Simulation summary

Formula, Symmetry, Method, Result
Co₅Pt, "P4/mmm, No. 123", r²SCAN, spectral reflectance R(λ) at 450 nm 62 %; spectral reflectance R(λ) at 550 nm 63 %; spectral reflectance R(λ) at 633 nm 63 %; spectral reflectance R(λ) at 650 nm 65 %
MnSnF₄, "I4₁md, No. 109", r2SCAN+U, cell volume per atom 15.9 Å³ per atom